First-principles data

Compound; Space group; Theory; Result
BaSr2MgAg2; I4mm; HISS; mean atomic volume 35.0 Å3/atom
Ag2ZnSnTe4; I-4; PET-OMat-S (machine-learned potential); formation energy from the elements -0.24 eV per atom